First-principles data

When a Zn atom (bonded to 4 O; 3.83 Å from the defect) at an O vacancy (charge +2; the missing O was bonded to 4 Zn; nearest metals Zn at 2.1 Å, Zn at 2.5 Å, Zn at 2.6 Å, Zn at 2.7 Å and Zn at 3.7 Å) in amorphous In-Zn mixed oxide with a molar In-to-Zn ratio of 1:5 is calculated with r2SCAN meta-GGA (remark: not checked against measurements; a learned potential made the glass; includes a lasting rearrangement of the glass; without the cell's charged background, about 0.2 eV higher per unit of positive charge; with the core hole its sign may differ), the Zn 1s binding energy shift in the initial-state approximation, relative to the Zn mean in the pristine film is 0.27 eV and the initial-state contribution to the Zn 1s binding energy shift, referenced to the same atom with no defect present is 0.20 eV.